Al₂CuAgO₄ (space group P6̄m2), -1.2% biaxial strain in the (0001) plane | DFT (PBEsol) | average volume per atom 10 Å³ per atom